Simulation summary

| Formula | Theory | Remark | n-type Schottky barrier height [eV] | p-type Schottky barrier height [eV] |
|---|---|---|---|---|
| Nb3Pb on GaN(000-1) | r2SCAN with HSE06 band edges | this method failed its lab check | 0.99 | 2.16 |
| O-terminated diamond(001)–MnPt3 interface | r2SCAN with HSE06 band edges | this method failed its lab check | 1.74 | 3.55 |